Simulation summary

compound & space group & system & theory & ⁶⁹Ga quadrupole coupling constant [MHz] & atomic spin population (Voronoi partitioning) [electrons] \\
\hline
wurtzite GaN & P63mc & In on Ga's site next to Mn on Ga's site, charge +1, spin 3/2, about C1 symmetry, nucleus: Ga with 4 N at 1.93 to 1.99 Å, 3.21 Å from the atom with the most spin & DD-PBE0 on HSE06 geometries & 13.0 & 0.012 \\
monoclinic Ga$_{2}$O$_{3}$ & - & Li at an interstitial site adjacent to Zn replacing Ga ($\mathrm{Li_{i}}$–$\mathrm{Zn_{Ga}}$), charge +2, spin 1, on the Ga site with 4 O at a mean 1.84 Å, about Cs symmetry, nucleus: Ga with 6 O at 1.92 to 2.06 Å, 2.02 Å from the atom with the most spin, mean of 2 alike & DD-PBE0 on HSE06 geometries & 12.1 & -0.006 \\